Computed values

[LDA] Cs3Bi3Te2SSe3 (Cm) (remark: doubtful: it includes the strain energy of another functional's geometry): formation energy = -0.72 eV/atom
[HSE06] Sn2PbSi (C2/m): formation energy = 0.25 eV/atom
[PBEsol] LiFeI4 (I-4) (remark: not the ground state): formation energy = -0.66 eV/atom
[optPBE-vdW] BaAgAuSe2 (Cmme): formation energy = -0.90 eV/atom
[SevenNet-l3i5 (machine-learned potential)] MoGeSi (F222): formation energy = -0.27 eV/atom
[PBEsol+D3] Ba2LaAsO6 (C2/m): formation energy = -2.81 eV/atom
[r2SCAN] AlPdNiIn (F-43m): formation energy = -0.46 eV/atom
[r2SCAN] HfTaF6 (Fm-3m) (remark: doubtful: a missing or small moment may come from starting with too little spin, or none): formation energy = -3.00 eV/atom
[PBEsol] Ta4Al3 (P6/mmm): formation energy = -0.19 eV/atom
[LAK] Ba3BeN2S (P4/mmm): formation energy = -1.15 eV/atom
[PBEsol] BiAlTe3 (P21/m): formation energy = -0.27 eV/atom
[r2SCAN+D3(BJ)] LuOH (R-3m): formation energy = -2.49 eV/atom
[r2SCAN+SOC] Ti3Ge5As (C2): formation energy = -0.43 eV/atom
[r2SCAN] CaZnSSe (Pmm2): formation energy = -1.41 eV/atom
[PET-MAD-S 1.6 (machine-learned potential)] Rb2AgF3 (Immm): formation energy = -2.28 eV/atom
[HSE06] Rb2BaPtO4 (I-4m2): formation energy = -1.29 eV/atom
[r2SCAN+D3(BJ)] RhInBr6 (C2): formation energy = -1.00 eV/atom
[PBEsol+D3(BJ)] MgZnSb2O7 (C2) (remark: doubtful: it includes the strain energy of another functional's geometry): formation energy = -1.63 eV/atom
[r2SCAN] Sc4BiTe4 (C2/m): formation energy = -1.32 eV/atom
[SOGGA11] CaCdPH (R-3m): formation energy = -0.57 eV/atom
[PBEsol+SOC] MgSc2Ag (Fm-3m): formation energy = -0.13 eV/atom
[PBEsol] ordered ScTiSi0.75Ge0.25 (I4mm): formation energy = -0.75 eV/atom
[PBEsol] Sc3Al2GaN6 (P3m1): formation energy = -1.38 eV/atom
[r2SCAN] HgBe3STe3 (Amm2): formation energy = -0.46 eV/atom